Calculated properties

orthorhombic Cr2MoWN4 in Fmm2 by LAK (remark: doubtful: it includes the strain energy of another functional's geometry) -> ΔE_mix vs. Pmm2 CrWN2 and Pmm2 CrMoN2 -3.927 meV per atom